First-principles data

Formula & Space group & Theory & Magnetic moment [μB/atom] \\
\hline
CdB26N26 & P321 & r²SCAN+D4 & 0.00 \\
MoSi2-type Hf2Cu & I4/mmm & DFT (r2SCAN) & 0.00 \\
LiSi & Cmcm & DFT (r2SCAN) & 0.00 \\
KAsS2 & Cc & rev-vdW-DF2 & 0.00 \\
Zr4P3Te & P63/mmc & DFT (r2SCAN) & 0.00 \\
PbTiS2 & R-3m & DFT-PBEsol & 0.00 \\
In4I3Cl & Pm & r²SCAN+rVV10 & 0.00 \\
BaZnO2 & C2/c & DFT (r2SCAN) & 0.00 \\